Task: estimate the r2SCAN-D4//ωB97X-D3(BJ) result for the gas-phase dissociative electron attachment e⁻ + SnCl2(NEtMe) → SnCl2 + NEtMe⁻ (remark: not checked against measurements).
Answer: thermochemical threshold at 0 K 0.58 eV

Task: estimate the CCSD(T)//ωB97X-D3(BJ) result for the gas-phase dissociative electron attachment e⁻ + AsH(vinyl) → As(vinyl)⁻ + H (remark: not checked against measurements).
Answer: thermochemical threshold at 0 K 1.85 eV

Task: estimate the ωB97M-V//ωB97X-D3(BJ) result for the gas-phase dissociative ionization e⁻ + Ge(iPr)Cl3 → Ge(iPr)Cl2 + Cl⁺ + 2 e⁻ (remark: not checked against measurements).
Answer: thermochemical threshold at 0 K 17.00 eV

Task: estimate the ωB97M-V//ωB97X-D3(BJ) result for the gas-phase dissociative electron attachment e⁻ + RuBr2(CO)4 → RuBr(CO)4⁻ + Br (remark: not checked against measurements).
Answer: thermochemical threshold at 0 K -0.01 eV

Q: What does CCSD(T)//ωB97X-D3(BJ) give for the polar dissociation of an isolated GeCl2(OH2) molecule to GeCl2⁻ and H2O⁺ by electron impact (remark: not checked against measurements)?
A: The thermochemical threshold at 0 K is 11.60 eV.

Q: What does PBE0-D3(BJ)//ωB97X-D3(BJ) give for the gas-phase dissociative ionization e⁻ + BMe(OH) → BMe + OH⁺ + 2 e⁻ (remark: not checked against measurements)?
A: The thermochemical threshold at 0 K is 18.32 eV.

Q: What does CCSD(T)//ωB97X-D3(BJ) give for the appearance of F⁺ from gaseous ZrFCl2 under electron impact (co-products: ZrCl2 + 2 e⁻) (remark: not checked against measurements)?
A: The thermochemical threshold at 0 K is 24.20 eV.

Task: estimate the ωB97M-V//ωB97X-D3(BJ) result for the gas-phase ion-pair formation e⁻ + HfOI2 → HfOI⁺ + I⁻ + e⁻ (remark: not checked against measurements).
Answer: thermochemical threshold at 0 K 8.11 eV

Task: estimate the r2SCAN-D4//ωB97X-D3(BJ) result for the gas-phase dissociative ionization e⁻ + Hf(MeCp)(NMe2)2 → Hf(NMe2)2⁺ + MeCp + 2 e⁻ (remark: not checked against measurements).
Answer: thermochemical threshold at 0 K 9.75 eV

Task: estimate the PBE0-D3(BJ)//ωB97X-D3(BJ) result for the gas-phase dissociative ionization e⁻ + PH(OMe) → PH⁺ + OCH3 + 2 e⁻ (remark: not checked against measurements).
Answer: thermochemical threshold at 0 K 13.45 eV

Q: What does CCSD(T)//ωB97X-D3(BJ) give for H⁻ production by DEA to gas-phase InH2F with InHF as the neutral fragment (remark: not checked against measurements)?
A: The thermochemical threshold at 0 K is 2.22 eV.

Task: estimate the B2GP-PLYP-D3(BJ)//ωB97X-D3(BJ) result for F atom elimination from CF4 upon gas-phase electron capture to leave the CF3⁻ anion (remark: not checked against measurements).
Answer: thermochemical threshold at 0 K 3.77 eV

Q: What does PBE0-D3(BJ)//ωB97X-D3(BJ) give for the gas-phase dissociative electron attachment e⁻ + Ga(NCO) → Ga + NCO⁻ (remark: not checked against measurements)?
A: The thermochemical threshold at 0 K is 1.18 eV.

Task: estimate the r2SCAN-D4//ωB97X-D3(BJ) result for the gas-phase dissociative ionization e⁻ + BuPO3H2 → nBu⁺ (rearranged) + PO(OH)2 + 2 e⁻ (parent molecule: butylphosphonic acid) (remark: not checked against measurements).
Answer: thermochemical threshold at 0 K 10.62 eV

Task: estimate the PBE0-D3(BJ)//ωB97X-D3(BJ) result for the gas-phase dissociative electron attachment e⁻ + HCOF → FCO⁻ (much stretched) + H (remark: not checked against measurements).
Answer: thermochemical threshold at 0 K 2.11 eV

Q: What does PBE0-D3(BJ)//ωB97X-D3(BJ) give for dissociative electron attachment to gas-phase TeO(OH)2 forming OH⁻ and TeO(OH) (remark: not checked against measurements)?
A: The thermochemical threshold at 0 K is 1.48 eV.